Calculated properties

## α-quartz silicon dioxide, Mg-B pair (MgSi–BSi), charge -2, spin 1/2, about C1 symmetry, nucleus: O with 1 B at 1.47 Å and 1 Mg at 2.00 Å, with the most spin
r2SCAN on HSE06 geometries results
remark: in a test radical the isotropic part was over 25% off the all-electron value
isotropic hyperfine parameter a for ¹⁷O: -99.2 MHz
¹⁷O axial hyperfine parameter b with A∥ = a + 2b: -129 MHz